DFT results

compound; symmetry; theory; result
Zr2MoIn; Fm-3m, No. 225; r²SCAN; volume 20.3 Å³ per atom
CeScSi; I4/mmm, No. 139; r2SCAN+rVV10; bulk modulus 62 GPa